Q: What does r2SCAN ΔSCF on r2SCAN+rVV10 geometries give for a surface Si atom (bonded to Si and 2 Ge, and to O of the adsorbate; 0.1 Å below the adsorbate-free surface's top heavy atom) beside reacted acetic acid (turned into C2H5O2 (with H from the slab, on Si)) on Si0.5Ge0.5(100)-(2×1):H with one H per dimer atom (adsorbate coverage of 0.82 per nm²) (remark: one random arrangement of the alloy; other products may be lower)?
A: The binding energy E_b of the silicon 2p3/2 level with respect to the vacuum level of the surface without adsorbates (calibrated to one measured line) is 104.78 eV, the Si 2p3/2 binding energy shift relative to the substrate peak is 0.82 eV, the initial-state part of BE(Si 2p3/2) − BE(substrate Si 2p3/2) is 0.49 eV and the Si 2p3/2 final-state shift vs. the substrate line is 0.33 eV.

Task: estimate the r2SCAN ΔSCF on r2SCAN+rVV10 geometries result for a surface Si atom (bonded to 3 Si, and to C of the adsorbate; 1.9 Å below the adsorbate-free surface's top heavy atom) beside reacted InMe3 (split into C2H6ClIn (with Cl from the slab, with no bond to the surface) and CH3 (on Si)) on Si(100)-(2×1) with the dangling bond of every dimer atom saturated by one Cl (adsorbate coverage of 0.85 per nm²) (remark: its lab check passed, but had no case like this; other products may be lower).
Answer: binding energy E_b of the silicon 2p3/2 level with respect to the vacuum level of the surface without adsorbates (calibrated to one measured line) 105.13 eV, Si 2p3/2 binding energy shift relative to the substrate peak 0.20 eV, initial-state part of BE(Si 2p3/2) − BE(substrate Si 2p3/2) -0.01 eV and Si 2p3/2 final-state shift vs. the substrate line 0.21 eV

Q: What does r2SCAN ΔSCF on r2SCAN+rVV10 geometries give for a Si atom (bonded to 3 H, and to 2 Ni of the surface; one of 2 alike) of intact adsorbed Si2H6 on bare NiSi(010), in the setting Pnma, whose b is the shortest axis (coverage 0.89 per nm²) (remark: its lab check passed, but had no case like this; the thin slab distorts; the surface is metastable, as it has a lower form; at best metastable, as a reacted form is lower)?
A: The Si 2p3/2 BE (vs. E_F, one-point calibration to experiment) is 99.86 eV, the Si 2p3/2 binding energy shift relative to the substrate peak is 0.29 eV, the initial-state part of BE(Si 2p3/2) − BE(substrate Si 2p3/2) is -0.36 eV and the Si 2p3/2 final-state shift vs. the substrate line is 0.65 eV.

Q: What does HSE06 ΔSCF on r2SCAN+rVV10 geometries give for a surface Si atom (bonded to 2 O and C, and to F of the adsorbate; 0.4 Å below the adsorbate-free surface's top heavy atom) beside reacted XeF2 (split into Xe (with no bond to the surface), CH3F (with CH3 from the slab, with no bond to the surface) and F (on Si)) on a-SiO2 with CH3 bonded to surface Si at 4.1 groups/nm² (adsorbate coverage of 0.69 per nm²) (remark: its lab check passed, but had no case like this; one small patch, and a learned potential made the glass; other products may be lower)?
A: The binding energy E_b of the silicon 2p3/2 level with respect to the vacuum level of the surface without adsorbates (calibrated to one measured line) is 107.85 eV and the Si 2p3/2 binding energy shift relative to the substrate peak is -0.25 eV.